We ran r2SCAN+rVV10 on In/Cl co-substituted rutile TiO₂ (1 Ti-site In and 1 O-site Cl per 16 f.u.) (most stable of the configurations tested, unstressed, monoclinic Cm, axes as in ideal rutile with a ≤ b) (remark: not checked against measurements; the rutile cell can't hold a distortion that may lower it; the cell is polar, so this may be a frozen ferroelectric's response; undoped rutile TiO2 comes out much too soft; includes local shifts around the defects) and found that its ionic polarisation using formal charges is 6.5 μC/cm². When Bi/K co-doped perovskite BaTiO₃ (1 Bi_Ba + 1 K_Ba per 8 f.u.) (most favorable arrangement found, cell and ions relaxed, space group Cm (No. 8), referred to pseudo-cubic axes a ≤ b ≤ c) is calculated with r2SCAN+rVV10 (remark: not checked against measurements; functionals give different space groups; the cell is polar, so this may be a frozen ferroelectric's response; includes local shifts around the defects), the ionic polarisation using formal charges is 35.2 μC/cm².